Calculated properties

| Crystal | System | Functional | Remark | Result |
|---|---|---|---|---|
| amorphous Si3N4 with 4.3 NH2 and 4.3 NH per nm² | HfI4 adsorbed, 1.16 nm² cell | r2SCAN+rVV10 | includes a surface proton's move; one patch of a glass that a learned potential made; the slab has a lower form | Δμz of the cell on adsorption, with z along the outward normal and positive meaning positive end outward -1.30 e Å; ΔE_ZPE of adsorption 0.07 eV; adsorption entropy ΔS_ads at 250 °C and 1 bar, harmonic approximation -205 J/(mol K) |
| methylated amorphous SiO2 as a model for SiOCH, with 2.8 Si–CH3 nm⁻² and 1.4 OH nm⁻² | (benzene)(1,3-cyclohexadiene)ruthenium adsorbed, in-plane cell area 1.45 nm² | r2SCAN+rVV10 | one patch of a glass that a learned potential made; the slab may have a lower form | Δμz of the cell on adsorption, with z along the outward normal and positive meaning positive end outward 0.13 e Å; ΔE_ZPE of adsorption 0.05 eV; adsorption entropy ΔS_ads at 250 °C and 1 bar, harmonic approximation -194 J/(mol K) |
| bare W(110) | H2 adsorbed on a full inhibitor layer of methanesulfonic acid (bound by MeSO3H → CH3SO3* + ½ H2; 6.1 per nm²), 1.48 nm² cell | r2SCAN+rVV10 | - | Δμz of the cell on adsorption, with z along the outward normal and positive meaning positive end outward -0.03 e Å; ΔΦ 0.03 eV; ΔE_ZPE of adsorption 0.06 eV; adsorption entropy ΔS_ads at 250 °C and 1 bar, harmonic approximation -71 J/(mol K) |
| (OH + H)/Si(100)-(2×1) (1 OH and 1 H per dimer, all OH on the same side of the row) | MoO2Cl2 adsorbed, in-plane cell area 1.18 nm² | r2SCAN+rVV10 | - | Δμz of the cell on adsorption, with z along the outward normal and positive meaning positive end outward -0.31 e Å; ΔE_ZPE of adsorption 0.05 eV; adsorption entropy ΔS_ads at 250 °C and 1 bar, harmonic approximation -193 J/(mol K) |